## Cu<sub>3</sub>Au (111)–ilmenite-type ZnTiO<sub>3</sub> (10−14) interface
r2SCAN+rVV10 with HSE06 band edges results
electron injection barrier: 1.48 eV

## Ti<sub>3</sub>Pt deposited on c-BN (001)
r2SCAN with HSE06 band edges results
remark: this method failed its lab check
electron injection barrier: 3.39 eV
hole injection barrier: 2.40 eV

## I4/mmm TiGa3(112) on Pnna GeAsSe(001)
r2SCAN+rVV10 with HSE06 band edges results
remark: this method failed a lab check: a barrier's change between two metals on one substrate
electron injection barrier: 0.74 eV
hole injection barrier: 1.54 eV

## PtTe<sub>2</sub> deposited on Ge (110)
r2SCAN with HSE06 band edges results
remark: this method failed its lab check
electron injection barrier: 0.52 eV
hole injection barrier: 0.14 eV

## WRh<sub>3</sub> deposited on 4H-SiC (000-1)
r2SCAN with HSE06 band edges results
remark: this method failed its lab check
electron injection barrier: 2.25 eV
hole injection barrier: 0.89 eV

## RuO<sub>2</sub> deposited on ZnO (0001)
r2SCAN with HSE06 band edges results
remark: this method failed its lab check
electron injection barrier: 0.87 eV
hole injection barrier: 1.63 eV

## Ti in place of Ni at the interface of NiGe(001) on Ge(001), 1.03×10¹⁴ per cm²
HSE06 hybrid DFT results
remark: the Fermi level reaches a band edge; an idealized interface; the same calculation in r2SCAN failed its lab check
electron SBH: 0.68 eV
Schottky barrier height for holes: 0.06 eV

## cubic GaSb (100) with a L10 NbIr (110) overlayer
r2SCAN+rVV10 with HSE06 band edges results
remark: this method failed a lab check: a barrier's change between two metals on one substrate
electron injection barrier: 0.60 eV
hole injection barrier: 0.01 eV

## Pm-3m TmTl(111) on P21/c La2Si2O7(001)
r2SCAN+rVV10 with HSE06 band edges results
remark: this method failed a lab check: a barrier's change between two metals on one substrate; 4f levels left out
electron injection barrier: 1.12 eV
hole injection barrier: 5.83 eV

## (11-21)-oriented Er<sub>3</sub>Si<sub>5</sub> contact on (001)-oriented silicon, with gallium substituted for silicon at the interface, 1.69×10¹⁴/cm²
HSE06 hybrid DFT results
remark: an idealized interface; the same calculation in r2SCAN failed its lab check
electron SBH: 0.71 eV
Schottky barrier height for holes: 0.44 eV

## Tm deposited on GaP (100)
r2SCAN with HSE06 band edges results
remark: this method failed a lab check: a barrier's change between two contacts on one III–V crystal; this method failed a lab check: a barrier's change between two nitrides or other such compounds on Si or Ge; 4f levels left out
electron injection barrier: 1.01 eV
hole injection barrier: 1.22 eV

## Y<sub>3</sub>Si<sub>5</sub> deposited on AlN (0001)
r2SCAN with HSE06 band edges results
remark: this method failed its lab check
electron injection barrier: 2.64 eV
hole injection barrier: 2.97 eV